With PET-OMat-S (machine-learned potential), we obtain for ZrTiCoPd (P4mm) a bulk elastic modulus of 146 GPa.